First-principles data

Q: What does r²SCAN+rVV10 give for Li3SmAt6 (space group C2/m, #12)?
A: The volume is 37 Å3/atom.

Q: What does DFT-r2SCAN give for La2InF (space group P4/nmm, #129)?
A: The theoretical electronic band gap is 0.0 eV.

Task: estimate the DFT-r2SCAN result for TcRuSi (space group I4mm, #107) (spin-orbit: if heavy).
Answer: ω_log (r2SCAN, with any SOC correction) 20.9 meV, r2SCAN London penetration depth λL in the clean limit, including any SOC correction 41 nm, clean-limit coherence length (r2SCAN, with any SOC correction) 64 nm, spread of the SC gap Δ(k) over the FS (r2SCAN, incl. any SOC correction) 55 % and λ × mean-squared phonon energy from r2SCAN (SOC correction included, if any) 391 meV²

Task: estimate the DD-RSH-CAM result for Na6Be3(BO3)4 (space group R3c, #161).
Answer: theoretical energy by which the lowest direct gap exceeds the band gap with the DD-RSH-CAM functional 0.00 eV

Task: estimate the DFT-r2SCAN result for CaNiCuP2 (space group P4/nmm, #129).
Answer: volume 15 Å3/atom

Task: estimate the DFT-r2SCAN result for SrCaO2 (space group R-3m) (temperature: 300, grain: 20).
Answer: phonon thermal conductivity along the c axis at 300 K from r2SCAN Boltzmann transport calculations 8.34 W m⁻¹ K⁻¹

Q: What does DFT-HSE06 give for ordered Sn0.875Ge0.125O2 (space group Immm, #71)?
A: The volume is 12 Å3/atom.

Q: What does a photodiode's simulation (drift-diffusion, with HSE06's gap and AMSET on r²SCAN's bands) give for In3PS3 (space group C222_1, #20) (wavelength: 355, thickness: 2000, diameter: 50, bias: 3, gap: HSE06, bands: semilocal)?
A: The photodetector bandwidth is 6.41 GHz, the QE (λ = 355 nm) is 100 %, the bandwidth-efficiency product (BEP) is 6.41 GHz and the photocurrent density at saturation is 306.0 A/cm².